DFT results

Within HSE06+D3(BJ), 1T-niobium(IV) selenide (under 2 GPa pressure) is found to have a density of electronic states g(E) within roughly 0.2 eV on either side of the Fermi level of 0.403 states/eV per atom and a mean Fermi speed of 6.728 10⁵ m/s. LaZnSi [P4/nmm] was studied in revTPSS, where its density of electronic states g(E) within roughly 0.2 eV on either side of the Fermi level equals 0.901 states/eV per atom. Within r2SCAN+rVV10+SOC, Rh7Ga [Fm-3m] is found to have a density of electronic states g(E) within roughly 0.2 eV on either side of the Fermi level of 0.982 states/eV per atom. Within WC, Mo3Ag [Pm-3n] is found to have a density of electronic states g(E) within roughly 0.2 eV on either side of the Fermi level of 0.738 states/eV per atom. ZrMo3CN3 [Amm2] was studied in DFT-r2SCAN, where its density of electronic states g(E) within roughly 0.2 eV on either side of the Fermi level equals 0.499 states/eV per atom. ZrVSe2Te2 [P3m1] was studied in rVV10, where its density of electronic states g(E) within roughly 0.2 eV on either side of the Fermi level equals 0.591 states/eV per atom, its spin polarization P close to the Fermi level equals 61.75 %, its Hill shear modulus equals 15.09 GPa, its E_Hill equals 39.16 GPa, its elastic constant C11 equals 65.43 GPa and its elastic constant C12 equals 32.29 GPa. Within DFT-r2SCAN, AuCu [Pm-3m] is found to have a density of electronic states g(E) within roughly 0.2 eV on either side of the Fermi level of 0.274 states/eV per atom and a mean Fermi speed of 13.03 10⁵ m/s. Pd5Ag3 [Cmmm] (-0.8% [010] uniaxial strain) was studied in SCAN, where its density of electronic states g(E) within roughly 0.2 eV on either side of the Fermi level equals 0.777 states/eV per atom. Within TASK, NiAs-type aluminium arsenide is found to have a density of electronic states g(E) within roughly 0.2 eV on either side of the Fermi level of 0.080 states/eV per atom. Mo2Ta2C3 [C2/m] was studied in optB86b-vdW, where its density of electronic states g(E) within roughly 0.2 eV on either side of the Fermi level equals 0.417 states/eV per atom. Within rev-vdW-DF2, Mo2SSe2Te [P3m1] (same cell size and shape as Sn2SSe2Te) is found to have a density of electronic states g(E) within roughly 0.2 eV on either side of the Fermi level of 0.688 states/eV per atom, a spin polarization P close to the Fermi level of 38.76 % and a largest local spin magnetic moment μ_spin of 1.917 μ_B. TaNbPd [P4/nmm] was studied in AM05, where its density of electronic states g(E) within roughly 0.2 eV on either side of the Fermi level equals 0.758 states/eV per atom. Within DFT-r2SCAN, Ru2RhAl [P2/m] is found to have a density of electronic states g(E) within roughly 0.2 eV on either side of the Fermi level of 1.038 states/eV per atom, a mean Fermi speed of 3.447 10⁵ m/s, a ħω_p (directional average) of 6.144 eV and a directionally averaged resistivity–mean free path product of 6.519 10⁻¹⁶ Ω m². W6MoSn [Pm-3] was studied in DFT-r2SCAN, where its density of electronic states g(E) within roughly 0.2 eV on either side of the Fermi level equals 0.546 states/eV per atom. Within DFT-HSE06, HfPd5 [Cmmm] (same cell size and shape as VPd5) is found to have a density of electronic states g(E) within roughly 0.2 eV on either side of the Fermi level of 0.223 states/eV per atom. BaAuPb3 [I4mm] was studied in AM05, where its density of electronic states g(E) within roughly 0.2 eV on either side of the Fermi level equals 0.372 states/eV per atom, its Hill shear modulus equals 9.61 GPa, its E_Hill equals 26.92 GPa, its elastic constant C11 equals 55.59 GPa, its elastic constant C12 equals 42.93 GPa and its elastic constant C13 equals 37.75 GPa.